Computed values

We ran r2SCAN+rVV10 on CdGa₂Cl₈ [C2/m] and found that its electron effective mass at 9° from the normal to the bc plane is 0.48 mₑ, its effective electron mass at 9° to the c direction is 0.56 mₑ and its electron effective mass along the b axis is 0.68 mₑ.

When tin(II) methylphosphonate [P2₁/c] is calculated with r2SCAN+rVV10 shifted to the HSE06 gap, the RI at 589 nm (along b) is 1.79, the n at 589 nm along the indicatrix axis 20° from the crystallographic c axis is 1.79 and the real part of the refractive index at 589 nm with the electric field 30° off the a axis is 1.81.

When Ba2Zn3 [Immm] is calculated with r2SCAN, the Zn–Zn nearest-neighbor distance is 2.51 Å and the shortest Ba–Zn bond length is 3.47 Å.

We ran r2SCAN on the 119Sn Mössbauer spectrum of Mg3Rh2PdSn3 [P-62m] and found that its Sn Mössbauer isomer shift with respect to CaSnO₃ or SnO₂ is 1.73 mm/s, its electric quadrupole splitting at the tin nucleus is -0.84 mm/s, its principal EFG component Vzz at the Sn site is 9.92 ×10²¹ V/m² and its η of the EFG at Sn is 0.41.

When TiP₂Se₆ [R3] is calculated with r2SCAN+rVV10, the titanium 3d occupation number per atom is 2.6, the barycentre of the filled part of the Ti 3d band referenced to the valence band edge Ev is -2.07 eV, the phosphorus 3p occupation number per atom is 3.0, the selenium 4p occupation number per atom is 4.4 and the barycentre of the filled part of the Se 4p band referenced to the valence band edge Ev is -2.23 eV.

We ran r2SCAN on Rh₂MnGa [P4/mmm] and found that its principal EFG component Vzz at the Ga site is 2.64 ×10²¹ V/m², its η of the EFG at Ga is 0.23, its magnitude of CQ(Ga) is 10.9 MHz and its highest nuclear quadrupole resonance frequency of gallium is 5.50 MHz.

We ran r2SCAN+rVV10 on K₂TiP₂ [Ibam] and found that its effective hole mass along the crystallographic c axis is 0.20 mₑ, its effective hole mass parallel to b is 2.1 mₑ and its a-axis hole mass mh,a is 10 mₑ.

When Cs3Bi2PuS6 [C2/m] is calculated with r2SCAN+rVV10, the effective mass of electrons at an angle of 7° to the crystallographic a axis is 5.5 mₑ, the electron effective mass along the b axis is 34 mₑ and the me* at 7° from the ab-plane normal is 40 mₑ.